DFT results

When monoclinic KGW is calculated with r2SCAN, the K-site V_zz is -2.12 ×10²¹ V/m², the asymmetry parameter of the electric field gradient at K is 0.34, the magnitude of the K quadrupole coupling constant is 3.09 MHz, the position of the highest-frequency peak in the potassium NQR spectrum is 1.57 MHz, the Gd-site V_zz is -5.92 ×10²¹ V/m² and the asymmetry parameter of the electric field gradient at Gd is 0.55.
When TaCoAu (Cmcm) is calculated with r2SCAN, the Ta-site V_zz is 8.56 ×10²¹ V/m², the asymmetry parameter of the electric field gradient at Ta is 0.79, the magnitude of the Ta quadrupole coupling constant is 656 MHz, the position of the highest-frequency peak in the tantalum NQR spectrum is 131 MHz, the Co-site V_zz is 3.65 ×10²¹ V/m² and the asymmetry parameter of the electric field gradient at Co is 0.60.
When Ba2Pd3GaSn4 (P-4m2, #115) is calculated with r2SCAN, the Ba-site V_zz is -4.31 ×10²¹ V/m², the asymmetry parameter of the electric field gradient at Ba is 0.89, the magnitude of the Ba quadrupole coupling constant is 24.6 MHz, the position of the highest-frequency peak in the barium NQR spectrum is 13.8 MHz, the Ga-site V_zz is -4.88 ×10²¹ V/m² and the asymmetry parameter of the electric field gradient at Ga is 0.00.
When Sn2Nb2O7 (C2/m, #12) is calculated with r2SCAN, the Sn-site V_zz is -20.4 ×10²¹ V/m², the asymmetry parameter of the electric field gradient at Sn is 0.18, the Nb-site V_zz is -5.65 ×10²¹ V/m², the asymmetry parameter of the electric field gradient at Nb is 0.78, the magnitude of the Nb quadrupole coupling constant is 43.7 MHz and the position of the highest-frequency peak in the niobium NQR spectrum is 6.91 MHz.
We ran r²SCAN+U on Ca2CrTaO6 (P21/c) and found that its Ca-site V_zz is -2.13 ×10²¹ V/m², its asymmetry parameter of the electric field gradient at Ca is 0.30, its magnitude of the Ca quadrupole coupling constant is 2.10 MHz, its position of the highest-frequency peak in the calcium NQR spectrum is 0.446 MHz, its Cr-site V_zz is -0.31 ×10²¹ V/m² and its asymmetry parameter of the electric field gradient at Cr is 0.40.
When Ba2YCoO5 (P21, #4) is calculated with r²SCAN+U, the Y-site V_zz is 8.30 ×10²¹ V/m², the asymmetry parameter of the electric field gradient at Y is 0.38, the Co-site V_zz is 11.6 ×10²¹ V/m², the asymmetry parameter of the electric field gradient at Co is 0.84, the magnitude of the Co quadrupole coupling constant is 118 MHz and the position of the highest-frequency peak in the cobalt NQR spectrum is 23.4 MHz.
When Sr3Pd7Sb2 (P2/m) is calculated with r2SCAN, the Sb-site V_zz is -11.5 ×10²¹ V/m², the asymmetry parameter of the electric field gradient at Sb is 0.90, the magnitude of the Sb quadrupole coupling constant is 151 MHz and the position of the highest-frequency peak in the antimony NQR spectrum is 40.7 MHz.
When HgGaSeCl (P3m1) is calculated with r²SCAN+rVV10, the Ga-site V_zz is -5.51 ×10²¹ V/m², the asymmetry parameter of the electric field gradient at Ga is 0.00, the magnitude of the Ga quadrupole coupling constant is 22.8 MHz, the position of the highest-frequency peak in the gallium NQR spectrum is 11.4 MHz, the Se-site V_zz is -12.2 ×10²¹ V/m² and the asymmetry parameter of the electric field gradient at Se is 0.00.
We ran r²SCAN+rVV10 on NaNbTe2 (P63/mmc, #194) and found that its Na-site V_zz is -0.41 ×10²¹ V/m², its asymmetry parameter of the electric field gradient at Na is 0.00, its magnitude of the Na quadrupole coupling constant is 1.04 MHz, its position of the highest-frequency peak in the sodium NQR spectrum is 0.520 MHz, its Nb-site V_zz is -4.87 ×10²¹ V/m² and its asymmetry parameter of the electric field gradient at Nb is 0.00.
When SrMnIrGe2 (I-4m2, #119) is calculated with r2SCAN, the Sr-site V_zz is -3.48 ×10²¹ V/m², the asymmetry parameter of the electric field gradient at Sr is 0.17, the magnitude of the Sr quadrupole coupling constant is 25.7 MHz, the position of the highest-frequency peak in the strontium NQR spectrum is 4.27 MHz, the Mn-site V_zz is 1.18 ×10²¹ V/m² and the asymmetry parameter of the electric field gradient at Mn is 0.58.
When Hf6Pd7Ga16 (Fm-3m, #225) is calculated with r2SCAN, the Hf-site V_zz is 8.26 ×10²¹ V/m², the asymmetry parameter of the electric field gradient at Hf is 0.00, the magnitude of the Hf quadrupole coupling constant is 673 MHz and the position of the highest-frequency peak in the hafnium NQR spectrum is 144 MHz.
When Rh5Zn4In (P4/mmm, #123) is calculated with r2SCAN, the In-site V_zz is -0.90 ×10²¹ V/m², the asymmetry parameter of the electric field gradient at In is 0.00, the magnitude of the In quadrupole coupling constant is 16.8 MHz and the position of the highest-frequency peak in the indium NQR spectrum is 2.80 MHz.
We ran r²SCAN+U+rVV10 on Ga2TiF6 (P-3m1) and found that its Ga-site V_zz is -6.08 ×10²¹ V/m², its asymmetry parameter of the electric field gradient at Ga is 0.00, its magnitude of the Ga quadrupole coupling constant is 25.1 MHz, its position of the highest-frequency peak in the gallium NQR spectrum is 12.6 MHz, its Ti-site V_zz is -0.34 ×10²¹ V/m² and its asymmetry parameter of the electric field gradient at Ti is 0.00.
When YbY2RhPd2Pb3 (Amm2, #38) is calculated with r2SCAN, the Y-site V_zz is -0.62 ×10²¹ V/m², the asymmetry parameter of the electric field gradient at Y is 0.92, the Rh-site V_zz is 9.94 ×10²¹ V/m², the asymmetry parameter of the electric field gradient at Rh is 0.10, the Pd-site V_zz is 13.7 ×10²¹ V/m² and the asymmetry parameter of the electric field gradient at Pd is 0.09.
When Y2MgSnN (P4/mmm, #123) is calculated with r2SCAN, the Sn-site V_zz is -10.1 ×10²¹ V/m², the asymmetry parameter of the electric field gradient at Sn is 0.00, the N-site V_zz is 3.52 ×10²¹ V/m², the asymmetry parameter of the electric field gradient at N is 0.00, the magnitude of the N quadrupole coupling constant is 1.74 MHz and the position of the highest-frequency peak in the nitrogen NQR spectrum is 1.31 MHz.
We ran r²SCAN+U on CsPuSnI6 (P312, #149) and found that its Cs-site V_zz is -2.16 ×10²¹ V/m², its asymmetry parameter of the electric field gradient at Cs is 0.20, its magnitude of the Cs quadrupole coupling constant is 0.179 MHz, its position of the highest-frequency peak in the cesium NQR spectrum is 0.038 MHz, its Sn-site V_zz is -0.82 ×10²¹ V/m² and its asymmetry parameter of the electric field gradient at Sn is 0.37.
We ran r2SCAN on EuNiGe2 (Cmcm, #63) and found that its Eu-site V_zz is 4.93 ×10²¹ V/m², its asymmetry parameter of the electric field gradient at Eu is 0.32, its magnitude of the Eu quadrupole coupling constant is 108 MHz, its position of the highest-frequency peak in the europium NQR spectrum is 31.7 MHz, its Ni-site V_zz is -1.88 ×10²¹ V/m² and its asymmetry parameter of the electric field gradient at Ni is 0.94.
When Ra4CaS5 (R-3m, #166) is calculated with r²SCAN+rVV10, the Ca-site V_zz is 1.51 ×10²¹ V/m², the asymmetry parameter of the electric field gradient at Ca is 0.00, the magnitude of the Ca quadrupole coupling constant is 1.49 MHz and the position of the highest-frequency peak in the calcium NQR spectrum is 0.320 MHz.
When Sr2Al7Sn (P-4m2, #115) is calculated with r2SCAN, the Sr-site V_zz is 1.48 ×10²¹ V/m², the asymmetry parameter of the electric field gradient at Sr is 0.58, the magnitude of the Sr quadrupole coupling constant is 10.9 MHz, the position of the highest-frequency peak in the strontium NQR spectrum is 1.77 MHz, the Sn-site V_zz is -12.0 ×10²¹ V/m² and the asymmetry parameter of the electric field gradient at Sn is 0.00.
When GaRhS3 (Pnma, #62) is calculated with r2SCAN, the Ga-site V_zz is 2.07 ×10²¹ V/m², the asymmetry parameter of the electric field gradient at Ga is 0.75, the magnitude of the Ga quadrupole coupling constant is 8.58 MHz, the position of the highest-frequency peak in the gallium NQR spectrum is 4.68 MHz, the Rh-site V_zz is 2.55 ×10²¹ V/m² and the asymmetry parameter of the electric field gradient at Rh is 0.13.
We ran r2SCAN on ZrSnSb (P4/nmm, #129) and found that its Zr-site V_zz is -1.51 ×10²¹ V/m², its asymmetry parameter of the electric field gradient at Zr is 0.00, its magnitude of the Zr quadrupole coupling constant is 6.43 MHz, its position of the highest-frequency peak in the zirconium NQR spectrum is 1.93 MHz, its Sn-site V_zz is -19.7 ×10²¹ V/m² and its asymmetry parameter of the electric field gradient at Sn is 0.00.
We ran r2SCAN on SrPdPtSn2 (P4/nmm, #129) and found that its Sr-site V_zz is 0.46 ×10²¹ V/m², its asymmetry parameter of the electric field gradient at Sr is 0.00, its magnitude of the Sr quadrupole coupling constant is 3.37 MHz, its position of the highest-frequency peak in the strontium NQR spectrum is 0.562 MHz, its Pd-site V_zz is -2.08 ×10²¹ V/m² and its asymmetry parameter of the electric field gradient at Pd is 0.00.
We ran r2SCAN on Mg3Ru2CuSn3 (P-62m, #189) and found that its Mg-site V_zz is 1.53 ×10²¹ V/m², its asymmetry parameter of the electric field gradient at Mg is 0.34, its magnitude of the Mg quadrupole coupling constant is 7.35 MHz, its position of the highest-frequency peak in the magnesium NQR spectrum is 2.16 MHz, its Ru-site V_zz is 6.82 ×10²¹ V/m² and its asymmetry parameter of the electric field gradient at Ru is 0.00.
We ran r2SCAN on Rb7NaZn2O6 (P-1, #2) and found that its Na-site V_zz is 1.24 ×10²¹ V/m², its asymmetry parameter of the electric field gradient at Na is 0.36, its magnitude of the Na quadrupole coupling constant is 3.11 MHz and its position of the highest-frequency peak in the sodium NQR spectrum is 1.59 MHz.
When Zr2SeS3 (C2/m, #12) is calculated with r²SCAN+rVV10, the Se-site V_zz is -0.98 ×10²¹ V/m² and the asymmetry parameter of the electric field gradient at Se is 0.83.
When CuSbS (Pmn21, #31) is calculated with r2SCAN, the Cu-site V_zz is 1.24 ×10²¹ V/m², the asymmetry parameter of the electric field gradient at Cu is 0.20, the magnitude of the Cu quadrupole coupling constant is 6.58 MHz, the position of the highest-frequency peak in the copper NQR spectrum is 3.31 MHz, the Sb-site V_zz is 19.3 ×10²¹ V/m² and the asymmetry parameter of the electric field gradient at Sb is 0.40.
When Cs2CrCl4F2 (C2/m, #12) is calculated with r²SCAN+U+rVV10, the Cs-site V_zz is 4.51 ×10²¹ V/m², the asymmetry parameter of the electric field gradient at Cs is 0.80, the magnitude of the Cs quadrupole coupling constant is 0.374 MHz, the position of the highest-frequency peak in the cesium NQR spectrum is 0.075 MHz, the Cr-site V_zz is 8.76 ×10²¹ V/m² and the asymmetry parameter of the electric field gradient at Cr is 0.54.
We ran r2SCAN on LiTlSrF6 (P312, #149) and found that its Sr-site V_zz is -2.43 ×10²¹ V/m², its asymmetry parameter of the electric field gradient at Sr is 0.00, its magnitude of the Sr quadrupole coupling constant is 17.9 MHz, its position of the highest-frequency peak in the strontium NQR spectrum is 2.98 MHz, its F-site V_zz is 8.71 ×10²¹ V/m² and its asymmetry parameter of the electric field gradient at F is 0.30.
We ran r²SCAN+rVV10 on CsPrCdTe3 (Cmcm, #63) and found that its Cs-site V_zz is 1.79 ×10²¹ V/m², its asymmetry parameter of the electric field gradient at Cs is 0.37, its magnitude of the Cs quadrupole coupling constant is 0.148 MHz, its position of the highest-frequency peak in the cesium NQR spectrum is 0.031 MHz, its Cd-site V_zz is -5.40 ×10²¹ V/m² and its asymmetry parameter of the electric field gradient at Cd is 0.35.
When Ba2RhIn (Amm2, #38) is calculated with r2SCAN, the Rh-site V_zz is 4.97 ×10²¹ V/m², the asymmetry parameter of the electric field gradient at Rh is 0.93, the In-site V_zz is 13.9 ×10²¹ V/m², the asymmetry parameter of the electric field gradient at In is 0.22, the magnitude of the In quadrupole coupling constant is 260 MHz and the position of the highest-frequency peak in the indium NQR spectrum is 43.2 MHz.
We ran r2SCAN on Zr2CoSn2 (C2/m) and found that its Co-site V_zz is -4.29 ×10²¹ V/m², its asymmetry parameter of the electric field gradient at Co is 0.64, its magnitude of the Co quadrupole coupling constant is 43.6 MHz and its position of the highest-frequency peak in the cobalt NQR spectrum is 8.94 MHz.
We ran r2SCAN on Mg6RhSb2 (P-62m) and found that its Rh-site V_zz is 1.93 ×10²¹ V/m², its asymmetry parameter of the electric field gradient at Rh is 0.00, its Sb-site V_zz is -4.01 ×10²¹ V/m², its asymmetry parameter of the electric field gradient at Sb is 0.00, its magnitude of the Sb quadrupole coupling constant is 52.7 MHz and its position of the highest-frequency peak in the antimony NQR spectrum is 15.8 MHz.